DFT results

amorphous ternary oxide containing gallium and zinc in a mole ratio of 1 to 1, O atom (bonded to 2 Ga and 1 Zn at 1.82 to 1.99 Å), defect-free, melt-quenched sample 8 | r2SCAN with semicore states (remark: such values missed their lab check; a learned potential made the glass; the sign means little, as η is near 1) | quadrupole coupling C_Q of ¹⁷O 3.67 MHz
amorphous ternary oxide containing gallium and zinc in a mole ratio of 2 to 1, O atom (bonded to 2 Ga and 1 Zn; 3.65 Å from the defect) at interstitial H (charge -1; as a hydroxyl; nearest metals Zn at 2.3 Å, Ga at 2.4 Å, Ga at 2.5 Å, Ga at 2.7 Å and Ga at 2.8 Å) | LAK on r2SCAN geometries (remark: such values missed their lab check; a learned potential made the glass; metals trap two of the electrons; includes a lasting rearrangement of the glass) | quadrupole coupling C_Q of ¹⁷O 5.11 MHz
amorphous mixed oxide of indium, gallium and zinc in the atomic proportions 1:2:1, O atom (bonded to 1 In, 1 Ga and 2 Zn; 2.83 Å from the defect) at an O vacancy holding two H (charge 0; as two H on metals; the missing O was bonded to 1 In, 1 Ga and 1 Zn; nearest metals Zn at 1.8 Å, Ga at 2.1 Å, In at 2.6 Å, Ga at 3.1 Å and Ga at 3.2 Å) | HSE06 on r2SCAN geometries (remark: such values missed their lab check; a learned potential made the glass) | quadrupole coupling C_Q of ¹⁷O 3.01 MHz
amorphous mixed oxide of indium, gallium and zinc in the atomic proportions 2:3:1, O atom (bonded to 3 Ga at 1.86 to 1.93 Å), defect-free, melt-quenched sample 4 | LAK on r2SCAN geometries (remark: such values missed their lab check; a learned potential made the glass) | quadrupole coupling C_Q of ¹⁷O 5.42 MHz
amorphous mixed oxide of indium, gallium and zinc in the atomic proportions 1:4:1, O atom (bonded to 2 Ga and 1 Zn; 3.08 Å from the defect) at interstitial H (charge +1; as a hydroxyl; nearest metals Ga at 2.3 Å, Ga at 2.6 Å, In at 2.7 Å, Zn at 3.0 Å and Ga at 3.2 Å) | HSE06 on r2SCAN geometries (remark: such values missed their lab check; a learned potential made the glass; the sign means little, as η is near 1) | quadrupole coupling C_Q of ¹⁷O 4.95 MHz
amorphous ternary oxide containing indium and gallium in a mole ratio of 1 to 5, O atom (bonded to 3 Ga; 2.88 Å from the defect) (the higher in coupling of 2 such) at an O vacancy holding two H (charge 0; as two H on metals; the missing O was bonded to 3 Ga; nearest metals Ga at 1.9 Å, Ga at 1.9 Å, Ga at 2.1 Å, Ga at 3.1 Å and Ga at 3.6 Å) | LAK on r2SCAN geometries (remark: such values missed their lab check; a learned potential made the glass) | quadrupole coupling C_Q of ¹⁷O 5.75 MHz
amorphous ternary oxide containing indium and zinc in a mole ratio of 1 to 1, O atom (bonded to 4 In at 2.09 to 2.33 Å), defect-free, melt-quenched sample 5 | LAK on r2SCAN geometries (remark: such values missed their lab check; a learned potential made the glass) | quadrupole coupling C_Q of ¹⁷O -3.14 MHz
amorphous In-Ga-Zn oxide (In:Ga:Zn = 3:2:1), O atom (bonded to 2 In and 2 Zn; 3.40 Å from the defect) at an O vacancy holding one H (charge -1; as H on metal; the missing O was bonded to 2 In, 1 Ga and 1 Zn; nearest metals Ga at 2.1 Å, In at 2.1 Å, Zn at 2.5 Å, In at 2.5 Å and In at 3.6 Å) | LAK on r2SCAN geometries (remark: such values missed their lab check; a learned potential made the glass; metals trap two of the electrons, and in HSE06 such forms are almost never as stable as charge +1; includes a lasting rearrangement of the glass) | quadrupole coupling C_Q of ¹⁷O 1.92 MHz
amorphous In-Ga oxide (In:Ga = 1:2), O atom (bonded to 1 In and 2 Ga at 1.87 to 2.05 Å), defect-free, quenched sample 5 | LAK on r2SCAN geometries (remark: such values missed their lab check; a learned potential made the glass) | quadrupole coupling C_Q of ¹⁷O 3.72 MHz
amorphous ternary oxide containing indium and gallium in a mole ratio of 2 to 1, O atom (bonded to 3 In and 1 Ga; 2.62 Å from the defect) at an O vacancy (charge +2; the missing O was bonded to 2 In and 1 Ga; nearest metals In at 2.2 Å, In at 2.2 Å, Ga at 2.9 Å, In at 3.1 Å and Ga at 3.2 Å) | HSE06 on r2SCAN geometries (remark: such values missed their lab check; a learned potential made the glass) | quadrupole coupling C_Q of ¹⁷O -2.85 MHz
amorphous ternary oxide containing indium and zinc in a mole ratio of 2 to 1, O atom (bonded to 2 In and 1 Zn at 1.94 to 2.15 Å), defect-free, melt-quenched sample 3 | r2SCAN with semicore states (remark: such values missed their lab check; a learned potential made the glass) | quadrupole coupling C_Q of ¹⁷O 4.04 MHz
amorphous Ga-Zn oxide (Ga:Zn = 1:5), O atom (bonded to 1 Ga and 3 Zn at 1.83 to 2.27 Å), defect-free, quenched sample 6 | LAK on r2SCAN geometries (remark: such values missed their lab check; a learned potential made the glass) | quadrupole coupling C_Q of ¹⁷O -3.67 MHz
amorphous mixed oxide of indium, gallium and zinc in the atomic proportions 2:1:3, O atom (bonded to 1 In and 3 Zn; to 2 In and 2 Zn without the defect; 2.82 Å from the defect) at interstitial H (charge -1; as a hydroxyl; nearest metals Zn at 2.5 Å, Zn at 2.6 Å, In at 2.8 Å, Ga at 3.0 Å and In at 3.2 Å) | LAK on r2SCAN geometries (remark: such values missed their lab check; a learned potential made the glass; it may ionize in a larger cell; metals trap two of the electrons, and in HSE06 such forms are almost never as stable as charge +1; includes a lasting rearrangement of the glass; the sign means little, as η is near 1) | quadrupole coupling C_Q of ¹⁷O -1.27 MHz
amorphous ternary oxide containing indium and gallium in a mole ratio of 1 to 1, O atom (bonded to 2 In and 1 Ga; 2.78 Å from the defect) at an O vacancy (charge 0; the missing O was bonded to 3 In and 1 Ga; nearest metals Ga at 1.6 Å, In at 2.1 Å, In at 2.3 Å, In at 2.6 Å and In at 3.2 Å) | r²SCAN (remark: such values missed their lab check; a learned potential made the glass) | quadrupole coupling C_Q of ¹⁷O 5.47 MHz | field-gradient asymmetry η 0.52
amorphous mixed oxide of indium, gallium and zinc in the atomic proportions 10:1:1, O atom (bonded to 4 In; 3.26 Å from the defect) at interstitial H (charge +1; as a hydroxyl; nearest metals In at 2.5 Å, In at 2.6 Å, In at 2.6 Å, In at 2.8 Å and In at 3.1 Å) | r²SCAN (remark: such values missed their lab check; a learned potential made the glass; includes a lasting rearrangement of the glass) | quadrupole coupling C_Q of ¹⁷O 4.13 MHz | field-gradient asymmetry η 0.21
amorphous InGaZnO4, O atom (bonded to 1 Ga and 2 Zn; 3.28 Å from the defect) at interstitial H (charge +1; as a hydroxyl; nearest metals In at 2.5 Å, Zn at 2.5 Å, Zn at 2.5 Å, Ga at 2.8 Å and Zn at 3.1 Å) | HSE06 on r2SCAN geometries (remark: such values missed their lab check; a learned potential made the glass; the sign means little, as η is near 1) | quadrupole coupling C_Q of ¹⁷O 3.18 MHz
amorphous ternary oxide containing indium and gallium in a mole ratio of 3 to 1, O atom (bonded to 2 In and 1 Ga; 3.16 Å from the defect) at interstitial H (charge -1; as H on metal; nearest metals In at 1.8 Å, In at 2.1 Å, In at 2.3 Å, In at 2.8 Å and In at 3.5 Å) | HSE06 on r2SCAN geometries (remark: such values missed their lab check; a learned potential made the glass; usually not the lowest form at this charge) | quadrupole coupling C_Q of ¹⁷O 5.99 MHz